Calculated properties

## interstitial hydrogen just below the Co/Si-terminated (110) surface of CoSi2, least strongly bound atom of the H adlayer (9.9 nm⁻², 8 per cell), lowest-energy site at a depth of up to 2.15 Å, other adatoms remaining on the surface
RPBE on rescaled rev-vdW-DF2 geometries results
remark: the same calculation in rev-vdW-DF2 missed its lab check on pure metals; reference state: metastable, as a structure with another adatom moved lies lower
relative energy vs. surface H: 1.21 eV